* SiH₄* on acac-precovered CoSi(100) (mixed Co–Si termination, 2.6 acac ligands/nm²), 1.56 nm² cell, acac: acetylacetonate: rev-vdW-DF2 (remark: this method missed its lab check on clean surfaces) adsorption energy ΔE_ads (exothermic negative) -0.76 eV
* dicobalt hexacarbonyl tert-butylacetylene adsorbed on bare rutile TiO2(110), coverage 0.65 × 10¹⁴ cm⁻², molecular state: rev-vdW-DF2//r²SCAN+rVV10 (remark: not checked against measurements; depends on the slab's thickness) adsorbate binding energy E_b (more negative = stronger binding) -1.00 eV
* Hf(NMe2)4 adsorbed on bare Ge(111), with adatoms and rest atoms (2×2), coverage 0.60 × 10¹⁴ cm⁻², molecular state: RPBE-D3//r²SCAN+rVV10 (remark: the same calculation in r2SCAN+rVV10 missed its lab check) adsorbate binding energy E_b (more negative = stronger binding) -0.97 eV
* CHF₃ on the clean wurtzite ZnO(101̄0) surface, coverage 0.75 × 10¹⁴ cm⁻², molecular state: r²SCAN+rVV10 (remark: not checked against measurements) adsorbate binding energy E_b (more negative = stronger binding) -0.62 eV
* (CH₃)₂NNH₂ adsorbed on Ru(0001) already carrying 9.8 O adatoms per square nanometre, periodic surface cell of 1.02 square nanometres: r²SCAN+rVV10//rev-vdW-DF2 (remark: the same calculation in rev-vdW-DF2 missed its lab check on clean surfaces) adsorption energy ΔE_ads (exothermic negative) -2.36 eV, shift in adsorption energy vs. the clean surface (positive if weaker) -0.30 eV
* cyclo[C(CHCH3)CHCHCHCH] adsorbed on Ni-terminated δ-Ni2Si(100) (axes b < a < c) precovered with 15.3 Si per nm², periodic surface cell of 1.05 square nanometres: rev-vdW-DF2 (remark: this method missed its lab check on clean surfaces) adsorption energy ΔE_ads (exothermic negative) -1.95 eV, shift in adsorption energy vs. the clean surface (positive if weaker) 0.75 eV
* HF adsorbed on CoSi₂(110) exposing both Co and Si atoms: optB88-vdW//rev-vdW-DF2 (remark: the same calculation in rev-vdW-DF2 missed its lab check) adsorption energy ΔE_ads (exothermic negative) -0.23 eV
* W(CO)₆ adsorption complex on clean Al(111), coverage 0.91 × 10¹⁴ cm⁻², molecular state: r²SCAN+rVV10 (remark: this method missed its lab check; at best metastable, as a reacted form is lower in r2SCAN+rVV10) adsorbate binding energy E_b (more negative = stronger binding) -0.37 eV
* WCl₅ adsorbate on Si(111) with a complete Si–CH₃ termination layer, coverage 0.87 × 10¹⁴ cm⁻², molecular state: r²SCAN+rVV10 (remark: not checked against measurements; the gap nearly closes, so it's sensitive to the cell and method) adsorbate binding energy E_b (more negative = stronger binding) -0.59 eV
* NO adsorbed on θ-CuAl₂(101) (Al/Cu-terminated): r²SCAN+rVV10//rev-vdW-DF2 (remark: the same calculation in rev-vdW-DF2 missed its lab check) adsorption energy ΔE_ads (exothermic negative) -3.08 eV, formation energy referenced to gas-phase NH₃, H₂O and H₂ 1.38 eV
* AlH₃(N(CH₃)₃) adsorbed on Al/Sc-terminated Al₃Sc(111) precovered with 3.4 N(CH₃)₂ per nm², periodic surface cell of 1.16 square nanometres: RPBE//rev-vdW-DF2 (remark: the same calculation in rev-vdW-DF2 missed its lab check on clean surfaces; the layer rearranges into a higher form than its reference, and a lower one may exist; an adsorbed state may be short-lived) adsorption energy ΔE_ads (exothermic negative) 1.05 eV
* SiH₃CH₃/C54-TiSi₂(111) (Si termination, C₆H₆ precoverage 1.7 nm⁻²), periodic surface cell of 1.82 square nanometres: r²SCAN+rVV10//rev-vdW-DF2 (remark: the same calculation in rev-vdW-DF2 missed its lab check on clean surfaces; an adsorbed state may be short-lived) adsorption energy ΔE_ads (exothermic negative) -0.49 eV
* CH₃CH₂OH on Mo(110) with 4.5 preadsorbed N(CH₃)₂ per nm², periodic surface cell of 1.12 square nanometres: optB88-vdW//rev-vdW-DF2 (remark: the same calculation in rev-vdW-DF2 missed its lab check on clean surfaces; the layer rearranges into a higher form than its reference, and a lower one may exist) adsorption energy ΔE_ads (exothermic negative) -0.46 eV
* WCl5 adsorbed on Si-terminated tetragonal WSi2(112) precovered with 6.4 Cl per nm², 1.24 nm² cell: rev-vdW-DF2 (remark: this method missed its lab check on clean surfaces; the surface itself rearranges; the layer has a lower arrangement that the search missed; may include a further rebuilding of the surface) adsorption energy ΔE_ads (exothermic negative) -0.59 eV
* atomic I adsorbed on Ru/Si-terminated CsCl-type RuSi(110) precovered with 16.5 Ru per nm², 0.97 nm² cell: rev-vdW-DF2 (remark: this method missed its lab check on clean surfaces; the program warned about an electronic state) adsorption energy ΔE_ads (exothermic negative) -3.74 eV, shift in adsorption energy vs. the clean surface (positive if weaker) -1.01 eV
* TaF5 adsorbed on Si-terminated TaSi2(10-12) precovered with 13.8 H per nm², 1.53 nm² cell: RPBE//rev-vdW-DF2 (remark: the same calculation in rev-vdW-DF2 missed its lab check on clean surfaces) adsorption energy ΔE_ads (exothermic negative) -0.01 eV
* SiMe3Cl adsorbed on β-Si3N4(10-10) with 4.5 NH2 and 4.5 NH per nm², coverage 0.76 × 10¹⁴ cm⁻², molecular state: ωB97M-V//r²SCAN+rVV10 (remark: not checked against measurements) adsorbate binding energy E_b (more negative = stronger binding) -0.68 eV
* SiMe3Cl adsorbed on bare monoclinic ZrO2(001), coverage 0.93 per nm², intact: RPBE-D3//r²SCAN+rVV10 (remark: not checked against measurements; the surface is metastable, as it has a lower form; at best metastable, as a reacted form is lower in r2SCAN+rVV10; a bond of the surface opens) adsorbate binding energy E_b (more negative = stronger binding) -0.94 eV
* H2 adsorbed on Si-terminated IrSi(011) (axes b < a < c) precovered with 12.7 F per nm², 1.57 nm² cell: RPBE//rev-vdW-DF2 (remark: the same calculation in rev-vdW-DF2 missed its lab check on clean surfaces; the surface itself rearranges; the layer rearranges into a lower form than its reference; an adsorbed state may be short-lived; the layer has a lower arrangement that the search missed; the search may have missed a lower arrangement of the layer; may include a further rebuilding of the surface; the layer is metastable) adsorption energy ΔE_ads (exothermic negative) 0.00 eV, shift in adsorption energy vs. the clean surface (positive if weaker) -0.02 eV
* CF₄ on the (101) surface of α-cristobalite SiO₂ carrying 4.9 F atoms per nm², coverage 0.61 × 10¹⁴ cm⁻², molecular state: rev-vdW-DF2//r²SCAN+rVV10 (remark: not checked against measurements) adsorbate binding energy E_b (more negative = stronger binding) -0.16 eV
* CH₃/Al-terminated Al₃Ti(110) with an Cl precoverage of 10.0 nm⁻², periodic surface cell of 1.4 square nanometres: RPBE//rev-vdW-DF2 (remark: the same calculation in rev-vdW-DF2 missed its lab check on clean surfaces; the surface itself rearranges; the layer rearranges into a lower form than its reference; an adsorbed state may be short-lived; may include a further rebuilding of the surface) adsorption energy ΔE_ads (exothermic negative) -0.54 eV, shift in adsorption energy vs. the clean surface (positive if weaker) 1.07 eV
* CO on clean amorphous Al₂O₃, coverage 0.90 × 10¹⁴ cm⁻², molecular state: RPBE-D3//r²SCAN+rVV10 (remark: not checked against measurements; one small patch, and a learned potential made the glass) adsorbate binding energy E_b (more negative = stronger binding) -0.55 eV
* SiCl₄ adsorbed on the Si-terminated Mo₃Si(110) surface precovered with 5.9 Si atoms/nm², periodic surface cell of 1.35 square nanometres: rev-vdW-DF2 (remark: this method missed its lab check on clean surfaces) adsorption energy ΔE_ads (exothermic negative) -0.41 eV, shift in adsorption energy vs. the clean surface (positive if weaker) 0.02 eV
* O₂ on cubic (zinc-blende) ZnS(110) precovered with one H₂S per top Zn site, of which one third is dissociated as SH + H, coverage 0.82 × 10¹⁴ cm⁻², molecular state: ωB97M-V//r²SCAN+rVV10 (remark: not checked against measurements; at best metastable, as a reacted form is lower in r2SCAN+rVV10) adsorbate binding energy E_b (more negative = stronger binding) -0.14 eV